We ran PBE on substitutional N on the O site (site 1 of 4) in lutetium tantalum niobium oxide (Lu2TaNbO8) in P2 (1 of 16 replaced) and found that its net spin moment of the cell is 1 μB and its largest spin moment on one atom is 0.471 μB.
We ran RPBE+D3 on a neutral N vacancy defect (site 1 of 4) in GeSi2N4 in Cc (supercell size: 28 atoms) and found that its net spin moment of the cell is 1 μB and its largest spin moment on one atom is 0.216 μB.
We ran PBEsol on substitutional Zn in a sheet of P (1 of 32 replaced) and found that its net spin moment of the cell is 0.985 μB and its largest spin moment on one atom is 0.076 μB.
When substitutional I on the Se site (next to 3 Hf) in hafnium tin selenide (HfSnSe4) in P-3m1 (1 of 16 replaced) is calculated with r²SCAN+D3(BJ) (remark: doubtful), the net spin moment of the cell is 0.335 μB and the largest spin moment on one atom is 0.067 μB.
When Al substituting for Sn (next to 3 S and 3 Se) in TiSn2S4Se2 in P3m1 (12.5% Al) is calculated with rev-vdW-DF2 (remark: doubtful), the net spin moment of the cell is 0.148 μB and the largest spin moment on one atom is 0.021 μB.
We ran PBE on a neutral N vacancy defect (site 4 of 7) in scandium indium aluminum nitride (Sc4In2AlN7) in R3m (supercell size: 42 atoms) (remark: doubtful) and found that its net spin moment of the cell is 0.355 μB and its largest spin moment on one atom is 0.035 μB.
When Cl substituting for O in O3-NaCoO2 in R-3m (12.5% Cl) is calculated with PBE (remark: doubtful: the run may have ended in a false, metastable or unconverged electronic or spin state), the net spin moment of the cell is 11 μB and the largest spin moment on one atom is 2.638 μB.
We ran mBJ on substitutional Ga on the Sn site (site 1 of 2) in SnGeSiN4 in Pm (1 of 4 replaced) and found that its net spin moment of the cell is 1 μB and its largest spin moment on one atom is 0.258 μB.
When substitutional Pb on the Sc site (site 1 of 2) in yttrium scandium aluminum nitride (Y2Sc2AlN5) in Cm (dopant: Pb, 25%) is calculated with r2SCAN, the net spin moment of the cell is 1 μB and the largest spin moment on one atom is 0.176 μB.
When substitutional Sb on the Mg site in magnesium cadmium selenide (MgCd2Se3) in P21 (1 of 4 replaced) is calculated with PBE, the net spin moment of the cell is 0.905 μB and the largest spin moment on one atom is 0.257 μB.
We ran PBE on a neutral Zn-on-Sn antisite defect (site 2 of 2) in magnesium zinc tin oxide (MgZnSn2O6) in R3 (supercell size: 40 atoms) and found that its net spin moment of the cell is 2 μB and its largest spin moment on one atom is 0.218 μB.
We ran PBE on a neutral Sb-on-Zn antisite defect in chalcopyrite-type SnZnSb2 (supercell size: 32 atoms) (remark: doubtful) and found that its net spin moment of the cell is 0.000 μB and its largest spin moment on one atom is 0.000 μB.
When a neutral Y vacancy defect in scandium yttrium oxide (ScYO3) in R3c (supercell size: 30 atoms) is calculated with PBEsol, the net spin moment of the cell is 3 μB and the largest spin moment on one atom is 0.452 μB.
We ran SCAN on a neutral Al vacancy defect in aluminum niobium oxide (AlNbO4) in Cmmm (+2% biaxial strain in the (001) plane ({001} in the parent tetragonal cell), 24-atom supercell) and found that its net spin moment of the cell is 3 μB and its largest spin moment on one atom is 0.464 μB.
When substitutional Hf on the vanadium site in sodium vanadium oxide (Na3VO4) in I-42m ((001)-oriented, in-plane biaxial strain of +2.4%, 1 of 4 sites doped) is calculated with revPBE, the net spin moment of the cell is 0.996 μB and the largest spin moment on one atom is 0.116 μB.
When Bi substituting for Se in trigonal Se in P3221 (under +1.6% of biaxial strain in the (0001) plane, 1 in 27) is calculated with LDA (remark: doubtful), the net spin moment of the cell is 0.161 μB and the largest spin moment on one atom is 0.041 μB.